Computed values

r2SCAN with independent particles and G0W0's gap, at 160 nm predicts that BeSiO3 in Aem2 (gap: G0W0, wavelength: 160, thickness: 500) has a refractive index at 160 nm (for photon energies below the direct gap) of 1.63 and a refractive-index anisotropy Δn at 160 nm (when below the direct energy gap) of 0.009.